Within r2SCAN+D3(BJ), the zirconium titanium molybdenum sulfide ZrTiMo₂S₈ in No. 187 is found to have a density of 4.229 g/cm^3, a mean nearest-neighbor separation of 2.451 Å, a unit-cell edge length a of 3.303 Å, a cell parameter along the c axis of 24.41 Å and a mean distance d_avg of the 6 nearest atoms from the Ti site of 2.426 Å.
the barium mercury phosphide Ba₂HgP₂ in No. 36 was studied in WC, where its effective mass of electrons equals 0.16 m0.
Within vdW-DF-C09, Si5C3 in P-4m2 (at 1.5 GPa) (remark: doubtful) is found to have a near-Fermi-level density of states (DOS, window half-width ≈ 0.2 eV) of 0.229 states/eV per atom.
Within r2SCAN, the vanadium palladium nitride VPdN₂ in No. 122 (in the unit cell of MnPdN₂) is found to have a near-Fermi-level density of states (DOS, window half-width ≈ 0.2 eV) of 0.627 states/eV per atom.